DFT results

crystal	space group	system	functional	result
B2 RuSc	#221	(110) facet, thickness t = 13.4 Å	PBEsol	mean distance to the nearest neighbour 2.711 Å; distance between the film's outermost nuclei 11.16 Å; shortest distance between two atoms 2.697 Å
rock salt ZrN	#225	(001) facet, thickness t = 11.4 Å	r²SCAN	mean distance to the nearest neighbour 2.254 Å; distance between the film's outermost nuclei 9.319 Å; shortest distance between two atoms 2.192 Å
Ti2CN	R-3m	(11-20) surface, 4.5 Å film	PBEsol	mean distance to the nearest neighbour 2.068 Å; distance between the film's outermost nuclei 3.135 Å; shortest distance between two atoms 2.028 Å
Bi2Mg2Ca	-	slab cut parallel to the (11-20) plane, t ≈ 10 Å, outermost Bi atoms replaced with N	PBE	mean distance to the nearest neighbour 2.336 Å; height between the outermost atoms 6.769 Å; distance from a replaced site to the nearest atom of the rest of the film 2.012 Å